DFT results

## In2AlP2As (Cm), at 1.5 GPa
r2SCAN results
remark: without LO-TO splitting
top zone-centre optical mode: 417 cm-1

## WAlO4 (Cmmm)
r2SCAN results
remark: without LO-TO splitting
top zone-centre optical mode: 890 cm-1